GGA-PBEsol run on Cu [Fm-3m], bismuth as a solute on the (111) face, stepped (557) surface, no reconstruction, close-packed A steps, one topmost-layer Cu in the middle of the 12.4 Å wide terrace replaced by Bi every 7.6 Å along the step direction (remark: converged only to about 0.04 eV) finished: change in the work function from the clean surface's = -0.22 eV
r²SCAN run on ZnS [P6_3mc], wurtzite, uniaxial tension along [10-10], all other stress components relaxed finished: strain energy (at 1% tensile strain) = 0.6 meV/atom, strain energy (at 2.5% tensile strain) = 3.8 meV/atom, strain energy (at 5% tensile strain) = 14.9 meV/atom, strain energy (at 7.5% tensile strain) = 32.6 meV/atom, strain energy (at 10% tensile strain) = 56.5 meV/atom, strain energy (at 12.5% tensile strain) = 85.8 meV/atom
PBEsol on r²SCAN geometries run on TaB2 [P6/mmm], Mn interstitial defect (Mn(i)) (remark: not checked against measurements; it pushes an atom of B off its site) finished: solution energy (against bulk Mn) = 5.25 eV
ωB97M-V//r²SCAN+rVV10 with a CCSD(T) cluster correction run on amorphous SiO2 with 4.1×10¹⁴ F atoms/cm², etch step (*O)2SiF2 + CF3(g) → (*O)SiF2• + *OCF3 (CF3• breaking the Si-O back bond, from the O side; once the site has reacted with 1 HF), starting geometry around one Si atom: Si-F bonds of 1.56 and 1.57 Å, Si-O bonds of 1.60 and 1.60 Å, in a cell of 1.45 nm² (remark: this method missed its lab check on barriers; one patch of a glass that a learned potential made; one site of one small amorphous model; semilocal DFT tends to lower or remove radicals' barriers; the surface is metastable, as it has a lower form) finished: activation barrier (from the adsorbed state) = 3.98 eV, reverse barrier = 2.61 eV, overall barrier (largest rise from any state to a later one) = 3.98 eV
r²SCAN+rVV10//rev-vdW-DF2 run on reaction RuCp2* → Ru(cyclo[CCHCHCHCH])(Cp)* + H* on Al-terminated RuAl(100) precovered with 16.1 H per nm², 1.61 nm² surface supercell (remark: the same calculation in rev-vdW-DF2 missed its lab check on clean surfaces' barriers; the barrier may be too high, as the path starts above the reactants' lowest state; the barrier may be too low, as DFT didn't follow the whole path) finished: activation barrier from the adsorbed reactant = 0.70 eV
HSE run on V_Al near the Al0.5Ga0.5N/GaN(0001) interface, with the Al0.5Ga0.5N pseudomorphic, in Al0.5Ga0.5N, 3.5 Å from interface 2 (GaN (000-1), N face, against Al0.5Ga0.5N), 4 N neighbours (remark: one site in one model; a metastable level; a broken-symmetry spin state; this method missed its lab check) finished: transition level above valence band of GaN (+1/0) = 0.56 eV, transition level below conduction band of GaN (+1/0) = 2.65 eV, transition level above valence band of Al0.5Ga0.5N (+1/0) = 0.97 eV, transition level below conduction band of Al0.5Ga0.5N (+1/0) = 3.18 eV
r²SCAN+rVV10//rev-vdW-DF2 run on cleavage of CO2* into CO* and O* on Ir(111) with 3.9 CO per nm² preadsorbed, 1.03 nm² surface supercell (remark: not checked against measurements) finished: reaction energy (each species adsorbed separately) = -0.74 eV
r²SCAN with HSE06 band edges run on cubic La2O3 [Ia-3], P interstitial defect (P(i)) (remark: a lower state may be missing; r2SCAN misplaces the host's 4f levels; an unsure finite-size correction; the host's gap may be too narrow) finished: transition level above valence band (+5/+3) = 2.37 eV, transition level below conduction band (+5/+3) = 2.56 eV
r²SCAN run on AlN [P63mc], cleavage through a sheet of Bi on N sites in the (10-10) plane, wurtzite structure, 1.62 Bi per nm² or 1 per 4 primitive cells of the plane, neutral cell, cut between atomic planes 1.79 Å apart, with Al and N outermost on both sides, with Bi in the crystal before cleaving finished: Bader charge of Bi = -2.05 e, shortest Bi-Al distance = 2.401 Å, expansion normal to the sheet = 0.23 Å
LAK on r²SCAN geometries run on non-crystalline In–Ga–Zn oxide with [In]:[Ga]:[Zn] = 1:4:1, O atom (bonded to 3 Ga and 1 Zn; 3.50 Å from the defect) at interstitial H (charge +1; as a hydroxyl; nearest metals Zn at 2.5 Å, Ga at 2.5 Å, Ga at 2.6 Å, Zn at 2.6 Å and Ga at 2.7 Å) (remark: such values missed their lab check; a learned potential made the glass) finished: quadrupole coupling C_Q of ¹⁷O = -3.24 MHz
r²SCAN+rVV10 on rescaled r²SCAN geometries run on Ta5N6 [P6_3/mcm], C interstitial defect (C(i)), C pushes one N aside and takes its lattice position, CH4/H2 atmosphere at 1 bar of each gas, barring compound formation (remark: not checked against measurements; the real crystal is probably full of vacancies, unlike this ideal one) finished: log10 of the solubility in C atoms per host atom (100 °C) = -58.0, log10 of the solubility in C atoms per host atom (400 °C) = -30.0, log10 of the solubility in C atoms per host atom (800 °C) = -16.8
ωB97X-D3(BJ) run on the gas-phase oxidative addition Ir(CH2CHCH2)(CO)3 + CH4 → IrH(CH2CHCH2)(CH3)(CO)3 finished: C-H distance (broken bond, in the product) = 2.57 Å, C-H Mayer bond order (broken bond, in the product) = 0.04, Ir-C distance (new bond in the product) = 2.14 Å, Ir-C Mayer bond order (new bond in the product) = 0.81, Ir-H distance (new bond in the product) = 1.61 Å, Ir-H Mayer bond order (new bond in the product) = 0.81
ωB97M-V//ωB97X-D3(BJ) run on the gas-phase protolysis WHCp2F + HF → WCp2F2 + H2 (remark: this method missed its lab check on activation energies; DFT didn't confirm the whole path; part of the path wasn't followed, so the barrier may be higher) finished: transition-state enthalpy at 298 K (relative to the separated reactants, singlet path) = 141.5 kJ/mol
ωB97M-V//ωB97X-D3(BJ) run on exchange reaction Si(CH3)4(g) + GeH4(g) → SiH(CH3)3(g) + GeH3CH3(g) finished: Eckart tunneling factor at the highest transition state (100 °C) = 1.1, Eckart tunneling factor at the highest transition state (200 °C) = 1.1, Eckart tunneling factor at the highest transition state (300 °C) = 1.1, Eckart tunneling factor at the highest transition state (400 °C) = 1
GGA-PBEsol run on rock salt AlN with Ca on 6.25% of the cation sites and compensating vacancies on 2.08% of the N sites, stress-free, one quasi-random Al45Ca3N47 cell (remark: the same calculation in r2SCAN+rVV10 missed its lab check) finished: energy relative to the wurtzite phase = 194.6 meV per formula unit
r²SCAN run on interstitial O in amorphous In-Ga-Zn oxide (In:Ga:Zn = 1:1:2), at a site where it rests at charge 0 as a peroxide ion, with O bonded to Ga at 1.97 Å, Ga at 2.05 Å, and O bonded to Ga at 1.92 Å, Zn at 1.95 Å (remark: a learned potential made the glass; not checked against measurements, and a related check on crystals missed; a single hole may be bound too weakly; one site in one model; includes a lasting rearrangement of the glass; a lower form of another sort isn't counted) finished: effective correlation energy U = -0.69 eV